Calculated properties

crystal; space group; method; absorption cross section per unit volume of a small sphere in water from 400 to 700 nm [μm²/μm³]; absorption cross section per unit volume of a small sphere in water from 700 to 1350 nm [μm²/μm³]
orthorhombic IrAuZn2; Cmmm; r²SCAN; 18; 4.8
PaBe13; Fm-3c; r²SCAN; 11; 6.2
orthorhombic Y2Ni2Ge3; Cmcm; r²SCAN; 13; 5.2
Ni6Zn5Ga; P2/m; r²SCAN; 25; 5.4
rhombohedral Y4MgAuZn2; R-3m; r²SCAN; 19; 7.4
TaWFe4; F-43m; r²SCAN; 11; 4.0
LaTh3As4; Cmmm; r2SCAN+rVV10; 8.4; 19
monoclinic Sr2MgPt2Sn3; Cm; r²SCAN; 18; 6.9
orthorhombic La3Pd2Pt2Ge4; Immm; r²SCAN; 18; 8.6
hexagonal KHgSb; P63/mmc; r2SCAN+rVV10; 9.1; 3.1
hexagonal YNi2Al; P63/mmc; r²SCAN; 23; 6.4
LaSnTe; P4/nmm; r2SCAN+rVV10; 18; 9.0
orthorhombic Ca2Ru3Ir2B4; Fmmm; r²SCAN; 19; 6.9
tetragonal CaPdAuSi2; I-4m2; r²SCAN; 25; 6.8
cubic Ir2Si; Fm-3m; r²SCAN; 26; 1.1
tetragonal BaSr2SnN; P4/mmm; r2SCAN+rVV10; 9.7; 15
tetragonal Ca2Ni3RhGe4; P-4m2; r²SCAN; 25; 4.7
orthorhombic Mg6Ag2Zn; Immm; r²SCAN; 7.7; 1.9
cubic FeRh2Zn; Fm-3m; r²SCAN; 9.7; 3.5
monoclinic Nb2Se2S; P21/m; r²SCAN; 11; 6.7
monoclinic Zr8O2N3; C2/m; r²SCAN; 17; 6.2
rhombohedral YPd4Al3; R-3m; r²SCAN; 34; 3.2
trigonal BaMgCu2Si2; P-3m1; r²SCAN; 15; 11
SrMgAu2Zn; I-4m2; r²SCAN; 25; 3.8
VRh8; I4/mmm; r²SCAN; 6.0; 1.7
tetragonal La2Pd4AlSi3; P-4m2; r²SCAN; 25; 7.3
Ga3Sn4; C2/m; r²SCAN; 3.0; 0.97
trigonal ZrPd3In2; P-3m1; r²SCAN; 17; 7.3
hexagonal GaZr3N2; P63/mmc; r²SCAN; 18; 4.0
tetragonal PdAgZn2; P4/mmm; r²SCAN; 41; 0.80
AuBiSb2; C2/m; r2SCAN+rVV10; 7.0; 1.7
tetragonal Ca2CuZn; P4/mmm; r²SCAN; 38; 5.1